Calculated properties

* Zn₂CdMg₂Se₅ in Imm2: r²SCAN+rVV10 bulk modulus K 57 GPa